Simulation summary

[r²SCAN's bands fitted to HSE06's (with spin-orbit coupling)] Sn3Te2Se [Pnma], temperature: 900, bands: hse06, carriers: electrons, doping: 19: electronic band gap used (HSE06 hybrid functional, spin-orbit effects included) = 0.60 eV
[r²SCAN's bands fitted to HSE06's (with spin-orbit coupling)] Ba2Cu2O5 (barium copper oxide) [Pna21, orthorhombic]: electronic band gap used (HSE06 hybrid functional, spin-orbit effects included) = 2.51 eV
[r²SCAN's bands fitted to HSE06's (with spin-orbit coupling)] Ag3CuSi2Te6 [P-1]: electronic band gap used (HSE06 hybrid functional, spin-orbit effects included) = 1.15 eV
[r²SCAN's bands fitted to HSE06's (with spin-orbit coupling)] Mg7Sn2Sb2 [Fd-3m], temperature: 300, bands: hse06, carriers: electrons, doping: 19: electronic band gap used (HSE06 hybrid functional, spin-orbit effects included) = 0.39 eV
[r²SCAN's bands fitted to HSE06's (with spin-orbit coupling)] YBiO4 (yttrium bismuth oxide) [P2/c, monoclinic]: electronic band gap used (HSE06 hybrid functional, spin-orbit effects included) = 2.20 eV
[r²SCAN's bands fitted to HSE06's (with spin-orbit coupling)] Tl4Si2Te5Se [P-1, triclinic]: electronic band gap used (HSE06 hybrid functional, spin-orbit effects included) = 0.85 eV
[r²SCAN's bands fitted to HSE06's (with spin-orbit coupling)] Sn2SeS [Pmn21, orthorhombic], temperature: 900, bands: hse06, carriers: holes, doping: 19: electronic band gap used (HSE06 hybrid functional, spin-orbit effects included) = 1.14 eV
[r²SCAN's bands fitted to HSE06's (with spin-orbit coupling)] NaAgIn2Se4 (sodium silver indium selenide) [R-3m, rhombohedral], temperature: 600, bands: hse06, carriers: holes, doping: 19: electronic band gap used (HSE06 hybrid functional, spin-orbit effects included) = 0.71 eV
[r²SCAN's bands fitted to HSE06's (with spin-orbit coupling)] HgInAlSe4 (mercury indium aluminum selenide) [I-4, tetragonal]: electronic band gap used (HSE06 hybrid functional, spin-orbit effects included) = 1.78 eV
[r²SCAN's bands fitted to HSE06's (with spin-orbit coupling)] Cu3TaTe2Se2 [F-43m], temperature: 900, bands: hse06, carriers: electrons, doping: 19: electronic band gap used (HSE06 hybrid functional, spin-orbit effects included) = 1.99 eV
[r²SCAN's bands fitted to HSE06's (with spin-orbit coupling)] NaMoO2 (sodium molybdenum oxide) [P-1, triclinic], temperature: 900, bands: hse06, carriers: electrons, doping: 19: electronic band gap used (HSE06 hybrid functional, spin-orbit effects included) = 1.82 eV
[r²SCAN's bands fitted to HSE06's (with spin-orbit coupling)] CdSb2 (cadmium antimonide) [I4122, tetragonal], temperature: 600, bands: hse06, carriers: holes, doping: 19: electronic band gap used (HSE06 hybrid functional, spin-orbit effects included) = 0.34 eV
[r²SCAN's bands fitted to HSE06's (with spin-orbit coupling)] SnS2 [Fd-3m]: electronic band gap used (HSE06 hybrid functional, spin-orbit effects included) = 2.07 eV
[r²SCAN's bands fitted to HSE06's (with spin-orbit coupling)] BiThNSe2 [P4/nmm, tetragonal], temperature: 600, bands: hse06, carriers: electrons, doping: 19: electronic band gap used (HSE06 hybrid functional, spin-orbit effects included) = 0.31 eV
[r²SCAN's bands fitted to HSE06's (with spin-orbit coupling)] AcAs (actinium arsenide) [Fm-3m, cubic], temperature: 600, bands: hse06, carriers: electrons, doping: 19: electronic band gap used (HSE06 hybrid functional, spin-orbit effects included) = 0.26 eV
[r²SCAN's bands fitted to HSE06's (with spin-orbit coupling)] Y3AlPo6 [Cmc21, orthorhombic], temperature: 900, bands: hse06, carriers: holes, doping: 19: electronic band gap used (HSE06 hybrid functional, spin-orbit effects included) = 0.80 eV
[r²SCAN's bands fitted to HSE06's (with spin-orbit coupling)] Bi2TeS2 [R3m, rhombohedral], temperature: 900, bands: hse06, carriers: holes, doping: 19: electronic band gap used (HSE06 hybrid functional, spin-orbit effects included) = 0.31 eV
[r²SCAN's bands fitted to HSE06's (with spin-orbit coupling)] sulvanite-type Cu3VTe4 [P-43m], temperature: 600, bands: hse06, carriers: electrons, doping: 19: electronic band gap used (HSE06 hybrid functional, spin-orbit effects included) = 1.00 eV
[r²SCAN's bands fitted to HSE06's (with spin-orbit coupling)] magnesium polonide [P63mc, hexagonal]: electronic band gap used (HSE06 hybrid functional, spin-orbit effects included) = 1.09 eV
[r²SCAN's bands fitted to HSE06's (with spin-orbit coupling)] palladium(II) bromide [Pnnm, orthorhombic], temperature: 600, bands: hse06, carriers: electrons, doping: 19: electronic band gap used (HSE06 hybrid functional, spin-orbit effects included) = 1.91 eV
[r²SCAN's bands fitted to HSE06's (with spin-orbit coupling)] Co4Sn3Ge3Te6 [R-3, rhombohedral], temperature: 300, bands: hse06, carriers: electrons, doping: 19: electronic band gap used (HSE06 hybrid functional, spin-orbit effects included) = 1.04 eV
[r²SCAN's bands fitted to HSE06's (with spin-orbit coupling)] LiCu2VO4 [I-42m], temperature: 600, bands: hse06, carriers: holes, doping: 19: electronic band gap used (HSE06 hybrid functional, spin-orbit effects included) = 2.30 eV
[r²SCAN's bands fitted to HSE06's (with spin-orbit coupling)] TlBiS4 (thallium bismuth sulfide) [Pcca, orthorhombic], temperature: 900, bands: hse06, carriers: electrons, doping: 19: electronic band gap used (HSE06 hybrid functional, spin-orbit effects included) = 0.51 eV
[r²SCAN's bands fitted to HSE06's (with spin-orbit coupling)] AgMgAuSiTe4 [I-4, tetragonal], temperature: 600, bands: hse06, carriers: electrons, doping: 19: electronic band gap used (HSE06 hybrid functional, spin-orbit effects included) = 1.24 eV